Simulation summary

| formula | symmetry | functional | E_form [eV per atom] |
|---|---|---|---|
| C10H11NO8Zn | P2_1, monoclinic | r²SCAN+rVV10 | -0.67 |